PBEsol gives a Mg-for-Ti substitution (MgTi) in Ag2Ti2HfS6 (space group P-31m) (25% Mg-doped) an electronic density of states near the Fermi level (within about 0.4 eV) of 0.410 states/eV per atom.
r2SCAN predicts that Au substituting for Co (11-fold site) in FeCo2Ge2 (space group Pmma) (1 in 12) has an electronic density of states near the Fermi level (within about 0.4 eV) of 0.572 states/eV per atom, a near-EF spin polarization of -28.38 %, a total spin moment per cell of 21.42 Bohr magnetons and a maximum spin magnetic moment on a single atom of 2.904 Bohr magnetons.